Calculated properties

Compound  System  Theory  Remark  E_seg vs. substitutional solute in bulk NiAl (E_seg < 0: segregation favored) [eV]
S substituting for Ni at the Σ5 (210)[001] symmetric tilt grain boundary in CsCl-type NiAl  substituting for Ni 2.7 Å from the boundary plane, one solute atom per 0.73 nm²  r²SCAN  not checked against measurements  -0.54